DFT results

## Sc3GaC [Pm-3m]
r2SCAN+rVV10 results
magnetization M: 0.00 μ_B/atom

## Ca2UO5 [C2/c]
r²SCAN results
magnetization M: 0.00 μ_B/atom

## tetragonal ThIr2Si2 [P4/nmm, No. 129]
r²SCAN results
magnetization M: 0.00 μ_B/atom

## tetragonal Pd4Sn [I4/m, No. 87]
r²SCAN results
magnetization M: 0.00 μ_B/atom

## hexagonal V2AlN [P63/mmc, No. 194]
GGA-PBEsol results
magnetization M: 0.00 μ_B/atom

## orthorhombic Ba3Pt4As4 [Immm, No. 71]
r²SCAN results
magnetization M: 0.00 μ_B/atom

## GaSiO3 [I41/a]
r2SCAN+rVV10 results
magnetization M: 0.00 μ_B/atom

## orthorhombic Y4BiSe2 [Cmcm, No. 63]
r²SCAN results
magnetization M: 0.00 μ_B/atom

## hexagonal KTbO2 [P63/mmc, No. 194]
r2SCAN+rVV10 results
remark: 4f moments left out
magnetization M: 0.00 μ_B/atom

## tetragonal Pb4InTe5 [I4/mmm, No. 139]
r²SCAN results
magnetization M: 0.00 μ_B/atom

## ilmenite-type zinc metatitanate [R-3, No. 148]
r2SCANh results
magnetization M: 0.00 μ_B/atom

## orthorhombic Ca3Al [Pnma, No. 62]
r²SCAN results
remark: the magnetic order is undecided
magnetization M: 0.24 μ_B/atom

## rhombohedral Pr4Ni2InB6 [R-3m, No. 166]
r²SCAN results
remark: 4f moments left out
magnetization M: 0.00 μ_B/atom

## hexagonal AgTaS2 [P63mc, No. 186]
r2SCAN+rVV10 results
magnetization M: 0.00 μ_B/atom

## CdGaSbS [R3m]
HSE06+D3 results
magnetization M: 0.00 μ_B/atom

## orthorhombic Ti3CoN [Cmcm, No. 63]
r²SCAN results
remark: the magnetic order is undecided
magnetization M: 0.00 μ_B/atom

## monoclinic Ho2Fe2Si2C [C2/m, No. 12]
r2SCAN+rVV10 results
remark: 4f moments left out
magnetization M: 0.00 μ_B/atom

## CoRu4Si [P4/mmm]
r²SCAN results
magnetization M: 0.00 μ_B/atom

## orthorhombic LiLa4GaO8 [Cmmm, No. 65]
HSE results
magnetization M: 0.00 μ_B/atom

## monoclinic iron(II) oxide [C2/c, No. 15]
HSE results
magnetization M: 0.00 μ_B/atom

## monoclinic Cu2CdIn2S5 [Cm, No. 8]
HSE results
magnetization M: 0.00 μ_B/atom

## orthorhombic SrCuScS3 [Cmcm, No. 63]
r²SCAN results
magnetization M: 0.00 μ_B/atom

## orthorhombic Ca3Al2Sb4 [Pnnm, No. 58]
r²SCAN results
magnetization M: 0.00 μ_B/atom

## 1T-titanium ditelluride [P-3m1, No. 164]
r2SCAN+rVV10 results
magnetization M: 0.00 μ_B/atom